Task: estimate the DFT (PBEsol) result for Cd₄SSe₂Te (R3m, #160).
Answer: shear modulus (VRH average) 15.00 GPa, E_VRH 40.91 GPa, stiffness matrix element C11 74.52 GPa, stiffness matrix element C12 39.76 GPa, stiffness matrix element C13 35.47 GPa and stiffness matrix element C33 80.78 GPa

Q: What does PET-MAD-S 1.6+D3(BJ) (machine-learned potential) give for Cd₄HgSTe₄ (R3m, #160)?
A: The shear modulus (VRH average) is 11.83 GPa, the E_VRH is 32.52 GPa, the stiffness matrix element C11 is 63.04 GPa, the stiffness matrix element C12 is 33.69 GPa, the stiffness matrix element C13 is 30.76 GPa and the stiffness matrix element C33 is 71.14 GPa.

Task: estimate the PET-MAD-S 1.6 (machine-learned potential) result for ordered Mg₀.₂Hg₀.₈S (I4̄m2, #119).
Answer: shear modulus (VRH average) 13.54 GPa, E_VRH 37.54 GPa, stiffness matrix element C11 78.69 GPa, stiffness matrix element C12 36.28 GPa, stiffness matrix element C13 50.22 GPa and stiffness matrix element C33 63.07 GPa

Task: estimate the PET-OMAD-S (machine-learned potential) result for MgTl2Se4 (P-42m).
Answer: shear modulus (VRH average) 13.73 GPa, E_VRH 35.29 GPa, stiffness matrix element C11 41.79 GPa, stiffness matrix element C12 26.39 GPa, stiffness matrix element C13 21.34 GPa and stiffness matrix element C33 30.69 GPa